Calculated properties

Within r2SCAN + T-matrix and Boltzmann transport, Na on In's site in zinc-blende InP (F-43m) (charge -2, no free-carrier scattering, 1e20 defects/cm³) (remark: this method missed its lab check on dopants that give free carriers; the defect's scattering is probably a little low) is found to have a ⟨τph-def⁻¹⟩ at 0.5 THz (IFC perturbation only) of 0.18 ns⁻¹, a ⟨τph-def⁻¹⟩ at 1 THz (IFC perturbation only) of 7.7 ns⁻¹, a ⟨τph-def⁻¹⟩ at 1.5 THz (IFC perturbation only) of 110 ns⁻¹, a ⟨τph-def⁻¹⟩ at 2 THz (IFC perturbation only) of 64 ns⁻¹ and a ⟨τph-def⁻¹⟩ at 3 THz (IFC perturbation only) of 44 ns⁻¹.

F_i in a-In-Ga-O (In:Ga = 3:1) (fluoride site in the -1 state, F bound to 2 In (2.05, 2.18 Å), EF at the CB edge, ref. ½F2) was studied in DD-PBE0 (remark: a learned potential made the glass; not checked against measurements; one site in one model), where its E^f (q = -1) equals -3.14 eV.